Q: What does rVV10 give for ordered Hf₀.₅Ti₀.₅SeTe (Pm) (+1% biaxial strain in the (100) plane)?
A: The mean atomic volume is 27.3 Å³ per atom.

Q: What does DFT-PBEsol give for RuSi (Pnma)?
A: The mean atomic volume is 13.3 Å³ per atom.

Q: What does hybrid DFT (HSE06) give for PdAu₂Zn₂ (R3̄m) (at 3 GPa)?
A: The minimum optical phonon frequency ω_min at the Γ point (imaginary modes negative) is 99.01 cm-1.

Task: estimate the WC result for BaNi₂Si₂N (I4/mmm).
Answer: DOS within ~0.2 eV of EF 0.430 states/eV per atom

Q: What does hybrid DFT (HSE06) give for IrSbS (Pca2₁)?
A: The computed band gap is 1.80 eV.

Q: What does hybrid DFT (HSE06) give for CuSn2 (Pnnm) (on the lattice of AuSn2) (remark: without LO-TO splitting)?
A: The maximum zone-center phonon frequency (no LO-TO splitting) is 164 cm-1.

Task: estimate the DFT (r2SCAN) result for trirutile MgTa₂O₆ (+3% biaxial strain in the (001) plane, other dimensions held).
Answer: strain-induced change in total energy 25.47 meV atom⁻¹ and avg. in-plane stress (+ = tension) 11.10 GPa

Task: estimate the r2SCAN+SOC result for Ti2HfSn (Cmcm) (on the lattice of Ti2TaSn).
Answer: DOS within ~0.2 eV of EF 0.586 states/eV per atom

Q: What does DFT (r2SCAN) give for half-Heusler TiNiGe (F4̄3m)?
A: The compression modulus is 160 GPa.

Q: What does hybrid DFT (HSE06) give for AuAgIn₂ (Pm)?
A: The DOS within ~0.2 eV of EF is 0.280 states/eV per atom and the average band velocity magnitude at EF is 11.11 10⁵ m/s.

Q: What does DFT (r2SCAN) give for FrAgCu₂Se₂ (C2/m) (-2% biaxial strain in the (010) plane)?
A: The computed band gap is 1.89 eV.

Q: What does DFT (r2SCAN) give for Hf₂PdGa (Fm3̄m) (remark: doubtful)?
A: The average band velocity magnitude at EF is 2.310 10⁵ m/s.